Formula & Space group & Theory & Interband ε2 (3 eV) & Interband ε2 (5 eV) \\
\hline
YPd₈In₂ & C2/m, #12 & DFT (r2SCAN) & 12 & 6.2 \\